Mn2Al13 (P-1) | DFT-r2SCAN | shear modulus G 44 GPa | E-modulus 112 GPa
tetragonal Ba<sub>2</sub>CoN (I4/mcm) | DFT-PBEsol | shear modulus G 24 GPa | E-modulus 62 GPa
La2Mo2O7 (Fd-3m) | DFT-r2SCAN | shear modulus G 79 GPa | E-modulus 208 GPa
tetragonal Ca<sub>2</sub>SiO<sub>4</sub> (C2S) (P-42m) | DFT-r2SCAN | shear modulus G 11 GPa | E-modulus 32 GPa; vs observed: Ca2SiO4 (phase not stated): Young's modulus = 140 GPa
trigonal Cu<sub>3</sub>FeGaRh<sub>3</sub>O<sub>9</sub> (P3m1) | r2SCAN+U | shear modulus G 52 GPa
rhombohedral ordered Ta<sub>0.6</sub>Nb<sub>0.4</sub>Ir<sub>3</sub> (R-3m) | DFT-r2SCAN | shear modulus G 229 GPa | E-modulus 564 GPa
monoclinic AgNiSbXeF<sub>11</sub> (C2/c) | DFT-r2SCAN | shear modulus G 16 GPa | E-modulus 37 GPa
Fe3Pd4Au (P4/mmm) | DFT-r2SCAN | shear modulus G 57 GPa | E-modulus 154 GPa
Ba2Mn5N5 (I4/m) | DFT-r2SCAN | shear modulus G 30 GPa | E-modulus 78 GPa
hexagonal Ni<sub>6</sub>ZnSn (P-6m2) | DFT-r2SCAN | shear modulus G 75 GPa | E-modulus 198 GPa
Ba4MnFeWSbO12 (P42mc) | DFT-r2SCAN | shear modulus G 73 GPa | E-modulus 182 GPa
monoclinic Fe<sub>2</sub>W<sub>3</sub>O<sub>12</sub> (Pc) | r2SCAN+U | shear modulus G 37 GPa | E-modulus 76 GPa
CaMg3Hg2Bi4 (P2/m) | r2SCAN+rVV10 | shear modulus G 17 GPa | E-modulus 46 GPa
orthorhombic Li<sub>3</sub>Ni<sub>2</sub>N<sub>2</sub> (Pmm2) | DFT-r2SCAN | shear modulus G 38 GPa | E-modulus 97 GPa
trigonal K<sub>1.5</sub>Na<sub>0.5</sub>SeO<sub>4</sub> | DFT-r2SCAN | shear modulus G 21 GPa | E-modulus 52 GPa
GdNi3O6 (C2/m) | r2SCAN+U | shear modulus G 71 GPa | E-modulus 180 GPa
orthorhombic ZrTi<sub>2</sub>Co (Cmcm) | DFT-r2SCAN | shear modulus G 41 GPa | E-modulus 111 GPa
trigonal TiV<sub>8</sub> (P-3m1) | DFT-PBEsol | shear modulus G 30 GPa | E-modulus 85 GPa
orthorhombic ZnAl<sub>2</sub>Se<sub>4</sub> (zinc aluminum selenide) (Imma) | DFT-r2SCAN | shear modulus G 38 GPa | E-modulus 95 GPa
cubic Mn<sub>3</sub>AlO<sub>6</sub> (Ia-3) | r2SCAN+U | shear modulus G 99 GPa | E-modulus 254 GPa
monoclinic Au<sub>3</sub>F<sub>8</sub> (P2<sub>1</sub>/c) | r2SCAN+rVV10 | shear modulus G 13 GPa | E-modulus 34 GPa
rhombohedral Cs<sub>4</sub>HgP<sub>2</sub> (R-3m) | r2SCAN+rVV10 | shear modulus G 6 GPa | E-modulus 17 GPa
trigonal Fe<sub>2</sub>Co<sub>3</sub>Si (P-3m1) | DFT-r2SCAN | shear modulus G 122 GPa | E-modulus 307 GPa
orthorhombic NbVS<sub>4</sub> (Pmma) | r2SCAN+rVV10 | shear modulus G 26 GPa | E-modulus 68 GPa
tetragonal MnHfN<sub>2</sub> (I4<sub>1</sub>/amd) | DFT-r2SCAN | shear modulus G 132 GPa | E-modulus 324 GPa
cubic Mn<sub>3</sub>O<sub>2</sub>(OH)<sub>2</sub> (I2<sub>1</sub>3) | r2SCAN+U | shear modulus G 20 GPa | E-modulus 55 GPa
orthorhombic Ru<sub>2</sub>O<sub>5</sub> (Pbcm) | DFT-r2SCAN | shear modulus G 99 GPa | E-modulus 250 GPa
orthorhombic Nb<sub>2</sub>BN (Cmcm) | DFT-r2SCAN | shear modulus G 187.4 GPa | E-modulus 465 GPa
wurtzite indium(III) antimonide | r2SCAN+rVV10 | shear modulus G 22 GPa | E-modulus 57 GPa; vs observed: InSb (F-43m): shear modulus = 23 GPa (isotropic average); InSb (zincblende, F-43m): Young's modulus = 61.9 GPa (isotropic polycrystal average)
Ti3Mo18Re6Se32 (R3) | DFT-PBEsol | shear modulus G 31 GPa | E-modulus 77 GPa
Pb2Cu2O7 (Fd-3m) | r2SCAN+U | shear modulus G 75 GPa | E-modulus 196 GPa
Co4Pd6Pt4Be (I4/mmm) | DFT-PBEsol | shear modulus G 85 GPa | E-modulus 226 GPa